{"compound": "In2Al2PSb2As", "space_group": "Cmm2", "method": "DFT-HSE06", "polycrystalline transverse sound velocity [km s⁻¹]": 2.632, "Debye temperature derived from elastic moduli [K]": 287.7}
{"compound": "TaNbNi₂Si₂", "space_group": "Pmn2₁, #31", "method": "DFT-r2SCAN", "polycrystalline transverse sound velocity [km s⁻¹]": 3.378, "Debye temperature derived from elastic moduli [K]": 474.0}
{"compound": "Al6Sb5As", "space_group": "P-62m", "method": "DFT-r2SCAN", "polycrystalline transverse sound velocity [km s⁻¹]": 2.036, "Debye temperature derived from elastic moduli [K]": 241.6}
{"compound": "Hf₂Zr₂CoRuSi₄", "space_group": "Cm, #8", "method": "MACE-MPA-0 (machine-learned potential)", "polycrystalline transverse sound velocity [km s⁻¹]": 3.305, "Debye temperature derived from elastic moduli [K]": 431.8}
{"compound": "K₄LiCuAsSb", "space_group": "Cm, #8", "method": "PET-OMat-S (machine-learned potential)", "polycrystalline transverse sound velocity [km s⁻¹]": 1.863, "Debye temperature derived from elastic moduli [K]": 194.1}
{"compound": "Mg₂HfGeO₆", "space_group": "R3, #146", "method": "SevenNet-0 (machine-learned potential)", "polycrystalline transverse sound velocity [km s⁻¹]": 3.472, "Debye temperature derived from elastic moduli [K]": 519.8}
{"compound": "Cd₄ZnHgS₃Te₃", "space_group": "Cm, #8", "method": "Stillinger-Weber (force field)", "polycrystalline transverse sound velocity [km s⁻¹]": 2.028, "Debye temperature derived from elastic moduli [K]": 222.0}
{"compound": "HfZr4BN4", "space_group": "Cm", "method": "PET-MAD-S 1.6 (machine-learned potential)", "polycrystalline transverse sound velocity [km s⁻¹]": 4.339, "Debye temperature derived from elastic moduli [K]": 615.1}
{"compound": "Sc12SbAsSe10", "space_group": "C2/m", "method": "PET-OMat-S (machine-learned potential)", "polycrystalline transverse sound velocity [km s⁻¹]": 2.652, "Debye temperature derived from elastic moduli [K]": 319.3}
{"compound": "Cd₅HgS₅Se", "space_group": "Pm, #6", "method": "PET-OMAD-S (machine-learned potential)", "polycrystalline transverse sound velocity [km s⁻¹]": 1.707, "Debye temperature derived from elastic moduli [K]": 195.1}
{"compound": "Sc2AsPO8", "space_group": "Amm2", "method": "GAM", "polycrystalline transverse sound velocity [km s⁻¹]": 3.893, "Debye temperature derived from elastic moduli [K]": 549.7}
{"compound": "Fe₆MnCo₂", "space_group": "R3̄, #148", "method": "MEAM (force field)", "polycrystalline transverse sound velocity [km s⁻¹]": 3.102, "Debye temperature derived from elastic moduli [K]": 455.9}
{"compound": "IrRu₃O₈", "space_group": "Immm, #71", "method": "DFT-r2SCAN", "polycrystalline transverse sound velocity [km s⁻¹]": 3.614, "Debye temperature derived from elastic moduli [K]": 552.3}
{"compound": "Hf₄Zr₂FeAs₂", "space_group": "Amm2, #38", "method": "DFT-HSE06", "polycrystalline transverse sound velocity [km s⁻¹]": 2.840, "Debye temperature derived from elastic moduli [K]": 352.2}
{"compound": "GdAgSi", "space_group": "P6̄2m, #189", "method": "DFT-PBEsol", "polycrystalline transverse sound velocity [km s⁻¹]": 2.593, "Debye temperature derived from elastic moduli [K]": 317.9}
{"compound": "HgMg3Te4", "space_group": "Pmm2", "method": "DFT-PBEsol", "polycrystalline transverse sound velocity [km s⁻¹]": 1.580, "Debye temperature derived from elastic moduli [K]": 164.0}
{"compound": "Ni₅Ru₃", "space_group": "Amm2, #38", "method": "MACE-MPA-0 (machine-learned potential)", "polycrystalline transverse sound velocity [km s⁻¹]": 3.111, "Debye temperature derived from elastic moduli [K]": 451.6}
{"compound": "Hg8Zn4Se6TeS5", "space_group": "Cm", "method": "Stillinger-Weber (force field)", "polycrystalline transverse sound velocity [km s⁻¹]": 1.797, "Debye temperature derived from elastic moduli [K]": 204.5}
{"compound": "Nb₆AlSi₂C₃", "space_group": "Cmcm, #63", "method": "MACE-MPA-0 (machine-learned potential)", "polycrystalline transverse sound velocity [km s⁻¹]": 3.528, "Debye temperature derived from elastic moduli [K]": 484.1}
{"compound": "Zn₂SnSe₃S", "space_group": "Cm, #8", "method": "PET-MAD-S 1.6 (machine-learned potential)", "polycrystalline transverse sound velocity [km s⁻¹]": 2.253, "Debye temperature derived from elastic moduli [K]": 255.6}
{"compound": "Hf₃TiZn", "space_group": "Cmcm, #63", "method": "PET-MAD-S 1.6 (machine-learned potential)", "polycrystalline transverse sound velocity [km s⁻¹]": 1.730, "Debye temperature derived from elastic moduli [K]": 214.3}
{"compound": "Ta₂Nb₂N₅", "space_group": "Cm, #8", "method": "PET-MAD-S 1.6 (machine-learned potential)", "polycrystalline transverse sound velocity [km s⁻¹]": 3.594, "Debye temperature derived from elastic moduli [K]": 532.6}
{"compound": "Ta₅Nb₃Mn₄In₄", "space_group": "I4mm, #107", "method": "MACE-MPA-0 (machine-learned potential)", "polycrystalline transverse sound velocity [km s⁻¹]": 1.764, "Debye temperature derived from elastic moduli [K]": 230.0}
{"compound": "RbK₃Cl₈", "space_group": "P1, #1", "method": "PET-MAD-S 1.6 (machine-learned potential)", "polycrystalline transverse sound velocity [km s⁻¹]": 1.692, "Debye temperature derived from elastic moduli [K]": 175.4}